Relaxed structures from a DFT study of As on Ga's site next to Be on Ga's site in GaAs (F-43m)

They can include metastable forms, forms that only their symmetry keeps from distorting, and reference structures, such as a clean host or a free molecule. Many lattices were held, and may come from another functional. Learned potentials proposed many of the starting structures, and made any amorphous part.

A supercell with the defect (33 As, 1 Be and 30 Ga atoms, net moment 1 μB), relaxed in r2SCAN:
64
Lattice="0 0 -11.3358 11.3362 0 0 0 -11.3362 0" pbc="T T T"
Ga 8.501 -8.496 -11.303
As 7.063 -9.919 -9.926
As 1.47 -9.834 -9.892
As 4.25 -7.086 -9.922
As 9.924 -7.064 -9.921
As 7.077 -4.25 -9.917
As 1.419 -4.236 -9.939
As 9.829 -1.46 -9.874
As 4.25 -1.407 -9.947
Ga 8.461 -11.306 -8.468
Ga 5.66 -8.497 -8.495
Ga 11.313 -8.469 -8.479
Ga 2.833 -5.655 -8.507
Ga 8.495 -5.659 -8.497
Ga 0.014 -2.844 -8.491
Ga 5.654 -2.821 -8.513
Ga 2.852 -0.018 -8.494
As 4.261 -9.925 -7.074
As 9.933 -9.923 -7.069
As 1.44 -7.095 -7.076
As 7.088 -7.087 -7.082
As 9.926 -4.264 -7.076
As 4.247 -4.234 -7.084
As 1.417 -1.415 -7.084
As 7.061 -1.418 -7.072
Ga 8.505 -8.505 -5.66
Ga 0.02 -5.687 -5.658
Ga 5.663 -5.663 -5.676
Ga 8.495 -2.839 -5.679
Ga 0.048 -11.306 -5.637
Ga 2.823 -8.541 -5.637
Ga 2.857 -2.797 -5.643
Ga 5.637 -0.035 -5.615
As 4.262 -7.095 -4.26
As 1.431 -4.249 -4.262
As 7.076 -4.244 -4.254
As 9.931 -1.42 -4.277
As 1.535 -10.024 -4.17
As 7.094 -9.922 -4.239
As 9.937 -7.113 -4.234
As 4.151 -1.335 -4.171
Ga 0.098 -8.534 -2.874
Ga 2.852 -5.663 -2.85
Ga 0.015 -2.822 -2.857
Ga 5.627 -2.802 -2.878
Be 2.882 -11.314 -2.849
Ga 5.645 -8.53 -2.819
Ga 8.505 -5.669 -2.847
Ga 8.503 -0.045 -2.846
As 1.555 -1.369 -1.61
As 4.171 -9.985 -1.517
As 9.937 -9.914 -1.43
As 1.429 -7.071 -1.427
As 7.095 -7.103 -1.428
As 4.263 -4.249 -1.426
As 9.927 -4.237 -1.433
As 7.058 -1.415 -1.427
Ga 2.891 -8.495 -0.071
Ga 5.628 -11.294 -0.048
Ga 0.003 -5.655 -0.017
Ga 5.675 -5.678 0
Ga 8.462 -2.853 -0.036
Ga 2.821 -2.81 -0.037
As 0.065 -0.043 -0.01

A supercell with the defect (33 As, 1 Be and 30 Ga atoms, net moment 1 μB), relaxed in HSE06:
64
Lattice="0 0 -11.3358 11.3362 0 0 0 -11.3362 0" pbc="T T T"
Ga 8.504 -8.501 -11.301
As 7.062 -9.921 -9.927
As 1.462 -9.839 -9.902
As 4.248 -7.087 -9.924
As 9.923 -7.064 -9.922
As 1.419 -4.235 -9.94
As 7.077 -4.25 -9.917
As 9.833 -1.453 -9.88
As 4.25 -1.408 -9.946
Ga 8.46 -11.307 -8.466
Ga 5.662 -8.498 -8.498
Ga 11.312 -8.47 -8.48
Ga 2.833 -5.657 -8.506
Ga 8.496 -5.661 -8.498
Ga 0.013 -2.842 -8.493
Ga 5.655 -2.823 -8.511
Ga 2.85 -0.016 -8.496
As 4.261 -9.924 -7.077
As 9.933 -9.923 -7.069
As 1.44 -7.098 -7.076
As 7.088 -7.086 -7.083
As 9.926 -4.262 -7.079
As 4.246 -4.234 -7.082
As 1.416 -1.414 -7.085
As 7.061 -1.419 -7.069
Ga 8.505 -8.503 -5.661
Ga 0.019 -5.686 -5.658
Ga 5.665 -5.664 -5.674
Ga 8.498 -2.839 -5.676
Ga 0.05 -11.306 -5.636
Ga 2.825 -8.543 -5.635
Ga 2.858 -2.794 -5.642
Ga 5.636 -0.034 -5.614
As 4.262 -7.095 -4.259
As 1.43 -4.247 -4.263
As 7.075 -4.243 -4.252
As 9.931 -1.418 -4.277
As 1.539 -10.027 -4.167
As 7.096 -9.922 -4.238
As 9.938 -7.113 -4.232
As 4.145 -1.327 -4.167
Ga 0.1 -8.538 -2.875
Ga 0.015 -2.82 -2.855
Ga 5.625 -2.798 -2.88
Be 2.878 -11.312 -2.849
Ga 5.644 -8.534 -2.819
Ga 2.852 -5.662 -2.85
Ga 8.504 -5.67 -2.843
Ga 8.506 -0.043 -2.842
As 1.554 -1.358 -1.609
As 4.166 -9.991 -1.523
As 9.947 -9.921 -1.421
As 1.428 -7.071 -1.428
As 7.094 -7.106 -1.425
As 4.262 -4.245 -1.428
As 9.927 -4.236 -1.433
As 7.058 -1.414 -1.428
Ga 2.89 -8.497 -0.075
Ga 5.625 -11.296 -0.049
Ga 0.004 -5.656 -0.017
Ga 5.674 -5.676 -0.001
Ga 8.462 -2.851 -0.037
Ga 2.821 -2.807 -0.038
As 0.07 -0.047 -0.009

A supercell with the defect (33 As, 1 Be and 30 Ga atoms, net moment 1 μB), relaxed in PBEsol:
64
Lattice="0 0 -11.3358 11.3362 0 0 0 -11.3362 0" pbc="T T T"
Ga 8.501 -8.497 -11.302
Ga 5.675 -5.677 -11.333
As 7.061 -9.92 -9.927
As 1.466 -9.835 -9.894
As 4.248 -7.088 -9.922
As 9.923 -7.064 -9.921
As 1.422 -4.237 -9.94
As 7.077 -4.246 -9.917
As 9.834 -1.453 -9.882
As 4.25 -1.408 -9.949
Ga 8.463 -11.304 -8.467
Ga 5.661 -8.499 -8.496
Ga 11.311 -8.471 -8.477
Ga 2.834 -5.658 -8.505
Ga 8.497 -5.659 -8.499
Ga 0.016 -2.842 -8.496
Ga 5.654 -2.822 -8.511
Ga 2.851 -0.019 -8.496
As 4.262 -9.927 -7.075
As 9.935 -9.926 -7.064
As 1.444 -7.1 -7.075
As 7.088 -7.086 -7.083
As 9.929 -4.263 -7.079
As 4.247 -4.234 -7.082
As 1.417 -1.415 -7.083
As 7.061 -1.418 -7.072
Ga 8.505 -8.503 -5.661
Ga 0.023 -5.689 -5.658
Ga 5.665 -5.663 -5.674
Ga 8.499 -2.838 -5.68
Ga 0.053 -11.307 -5.632
Ga 2.825 -8.547 -5.634
Ga 2.857 -2.796 -5.641
Ga 5.637 -0.038 -5.611
As 4.262 -7.095 -4.261
As 1.432 -4.248 -4.263
As 7.076 -4.241 -4.254
As 9.932 -1.42 -4.278
As 1.546 -10.034 -4.159
As 7.095 -9.921 -4.24
As 9.937 -7.112 -4.233
As 4.138 -1.327 -4.163
Ga 0.101 -8.537 -2.876
Ga 0.014 -2.823 -2.856
Ga 5.624 -2.799 -2.882
Be 2.882 -11.317 -2.838
Ga 5.645 -8.531 -2.821
Ga 2.853 -5.664 -2.849
Ga 8.504 -5.669 -2.845
Ga 8.504 -0.045 -2.844
As 1.554 -1.363 -1.614
As 4.164 -9.987 -1.525
As 9.933 -9.909 -1.434
As 1.427 -7.07 -1.428
As 7.092 -7.103 -1.429
As 4.263 -4.247 -1.428
As 9.926 -4.237 -1.433
As 7.051 -1.411 -1.429
Ga 2.888 -8.496 -0.073
Ga 5.623 -11.29 -0.049
Ga 0.003 -5.656 -0.016
Ga 2.82 -2.809 -0.04
Ga 8.461 -2.849 -0.041
As 0.067 -0.043 -0.012

A supercell with the defect (33 As, 1 Be and 30 Ga atoms, net moment 1 μB), relaxed in RPBE:
64
Lattice="0 0 -11.3358 11.3362 0 0 0 -11.3362 0" pbc="T T T"
Ga 8.507 -8.501 -11.302
Ga 5.675 -5.68 -11.334
As 4.248 -1.406 -9.952
As 7.061 -9.92 -9.93
As 1.463 -9.837 -9.899
As 4.242 -7.092 -9.927
As 9.924 -7.062 -9.921
As 1.421 -4.233 -9.942
As 7.076 -4.247 -9.917
As 9.83 -1.45 -9.879
Ga 8.457 -11.303 -8.462
Ga 5.659 -8.497 -8.498
Ga 11.309 -8.472 -8.479
Ga 2.832 -5.658 -8.506
Ga 8.495 -5.658 -8.499
Ga 0.012 -2.84 -8.497
Ga 5.651 -2.82 -8.514
Ga 2.849 -0.017 -8.498
As 4.264 -9.93 -7.075
As 9.937 -9.927 -7.063
As 1.445 -7.105 -7.073
As 7.088 -7.087 -7.084
As 9.931 -4.265 -7.079
As 4.246 -4.233 -7.081
As 1.416 -1.414 -7.084
As 7.057 -1.419 -7.068
Ga 8.506 -8.502 -5.661
Ga 0.023 -5.691 -5.657
Ga 5.666 -5.662 -5.675
Ga 8.499 -2.84 -5.681
Ga 0.058 -11.305 -5.629
Ga 2.827 -8.55 -5.632
Ga 2.858 -2.792 -5.64
Ga 5.634 -0.039 -5.603
As 4.264 -7.095 -4.261
As 1.432 -4.248 -4.264
As 7.075 -4.24 -4.252
As 9.932 -1.419 -4.28
As 1.557 -10.042 -4.151
As 7.098 -9.922 -4.238
As 9.939 -7.115 -4.229
As 4.126 -1.317 -4.151
Ga 0.105 -8.543 -2.877
Ga 2.855 -5.662 -2.85
Ga 0.017 -2.819 -2.857
Ga 5.62 -2.795 -2.884
Be 2.88 -11.314 -2.837
Ga 5.645 -8.533 -2.82
Ga 8.504 -5.669 -2.843
Ga 8.509 -0.044 -2.84
As 1.562 -1.351 -1.624
As 4.156 -9.995 -1.536
As 9.945 -9.917 -1.425
As 1.424 -7.067 -1.43
As 7.095 -7.108 -1.426
As 4.265 -4.247 -1.427
As 9.928 -4.233 -1.432
As 7.051 -1.41 -1.429
Ga 5.619 -11.287 -0.053
Ga 2.886 -8.5 -0.084
Ga 0.003 -5.653 -0.015
Ga 2.817 -2.804 -0.047
Ga 8.459 -2.847 -0.041
As 0.072 -0.051 -0.008
